Calculated properties

Formula & Symmetry & Functional & Formation energy from the elements [eV atom⁻¹] \\
\hline
tetragonal IrPd$_{3}$Ge$_{2}$Si$_{2}$ & No. 99 & PBEsol & -0.5 \\